DFT results

crystal & space group & case & functional & result & experiment \\
\hline
zircon-type ScAsO4 & I41/amd & - & HSE06 & phonon thermal conductivity along a at 300 K from the BTE with HSE06 force constants 8.19 W/m-K; HSE06 phonon thermal conductivity in the b direction at 300 K from Boltzmann transport theory 8.19 W/m-K; c-axis lattice thermal conductivity at 300 K from the Boltzmann transport equation with HSE06 9.93 W/m-K; cutoff MFP giving half of the total lattice thermal conductivity at 300 K by the BTE with the HSE06 hybrid functional 21.8 nm; average lattice thermal conductivity without isotope scattering at 300 K from the Boltzmann transport equation using HSE06 8.78 W/m-K; four-phonon scattering fraction for heat-carrying phonons at 300 K (BTE, HSE06) 7.0 % & - \\
Cu6MnNbSe8 & F-43m, cubic & - & r2SCAN & net magnetization 0.00 μ_B/atom & - \\
Ti3GeO8 & Amm2 & - & r2SCAN & cell volume per atom 10.2 Å^3/atom & - \\
HScSi & Cmcm, orthorhombic & - & r2SCAN & net magnetization 0.00 μ_B/atom & - \\
Ca4Rh3 & C2/c, monoclinic & - & anisotropic Eliashberg theory in r2SCAN & anisotropic Migdal–Eliashberg critical temperature T_c (r²SCAN, SOC-corrected where applicable) 0.1 K & - \\
STeZn2 & I-42d, tetragonal & - & r2SCAN+rVV10 & density ρ 5.15 g/cm^3; energy relative to competing phases 37 meV per atom; cohesive energy (E_coh) 2.94 eV atom⁻¹ & - \\
BiGeTe3 & P-31m, trigonal & - & r2SCAN+D4 & net magnetization 0.00 μ_B/atom & - \\
SrV2(P2O7)2 & P-1 & - & r2SCAN+U & bulk modulus K 73 GPa & - \\
CdBeSe2 & Pna21 & - & r2SCAN & density ρ 5.22 g/cm^3; energy relative to competing phases 25 meV per atom; cohesive energy (E_coh) 3.31 eV atom⁻¹ & - \\
Ti3AlC & P4/mbm & - & phonons alone in r2SCAN, at 300 K & mean free path of conduction electrons at 300 K with the r2SCAN meta-GGA 4.3 nm & - \\
CdGaON & Pca21 & - & r2SCAN & enthalpy of formation -0.93 eV atom⁻¹ & - \\
AsSb & R3m, rhombohedral & - & r2SCAN+D4 & density ρ 6.30 g/cm^3; energy relative to competing phases -8 meV per atom; density of states at the Fermi level 0.09 per eV per atom & AsSb (allemontite, R-3m): density 6.15 g/cm³ \\
BaMo2O4(AsO4)2 & P21/c & - & Boltzmann equation in r2SCAN & relative coherence contribution to the lattice thermal conductivity at 300 K (BTE, r2SCAN) 19.99 %; lattice thermal conductivity anisotropy ratio κ_max/κ_min at 300 K (BTE, r2SCAN) 2.25; minimum over directions of the lattice thermal conductivity κ_l at 300 K from r2SCAN Boltzmann transport 1.19 W/m-K; mean ratio of phonon line width to phonon frequency at 300 K (DFT-BTE, r2SCAN) 2.35 %; directionally averaged lattice contribution to the thermal conductivity at 300 K (DFT, r2SCAN) 1.76 W/m-K & - \\
kermesite (Sb2OS2) & P-1 & (10-1) surface & r2SCAN+rVV10 & E_vac − E_VBM 5.50 eV & - \\
Ge2In6O9Pt & Fm-3m, cubic & donors: 10, acceptors: 10, bias: 0.3, permittivity: 8.38 & HSE06 with spin-orbit coupling, on the junction's k-mesh & calculated E_g of the junction material (with SOC) 2.48 eV & - \\
Ca5Ge2N6 & C2/c & - & r2SCAN & enthalpy of formation -0.92 eV atom⁻¹ & - \\